First-principles data

Calculations on a neutral Cd vacancy in Cd7(BO3)4 in P21/c (at the Cd-rich extreme) with r2SCAN yield a formation energy E_f of 1.88 eV.
Calculations on Ca3B2N4 in Pm-3m with r2SCAN+rVV10 yield a net magnetic moment μ of 0.00 μB per atom.
Calculations on Y4GaTe3 in P63/mmc with r2SCAN yield a shear modulus of elasticity of 27 GPa and a Young's modulus E of 71 GPa.
With r2SCAN, we obtain for a (112)-oriented surface of Mn3Ga in I4/mmm a surface energy per unit area of 1.39 J m⁻².
Calculations on InAl2P3 in Cmc21 with HSE06 yield a calculated direct band gap of 2.73 eV.
Calculations on TlCuZn7Be7S16 in Cm with r2SCAN yield a mean atomic volume of 17.6 A^3/atom.
With r2SCAN, we obtain for disilicon dinitride oxide (Si2ON2) in Imm2 a calculated direct band gap of 5.38 eV.
With r2SCAN, we obtain for Gd25Rh53 in P-6m2 (remark: the magnetic order is undecided) a net magnetic moment μ of 2.25 μB per atom.
With r2SCAN+U, we obtain for Li4MoO5 in I4 a density ρ of 3.82 g/cc and a formation energy with respect to competing phases of 33 meV/atom.
With r2SCAN, we obtain for InAl4N5 in I-4 a mean atomic volume of 11.3 A^3/atom.
Calculations on Li7Zr16N24 in Pmmm with r2SCAN yield a net magnetic moment μ of 0.00 μB per atom.
Calculations on HgCdTa2O7 in Imma with HSE06 yield an E_form of -2.17 eV atom⁻¹.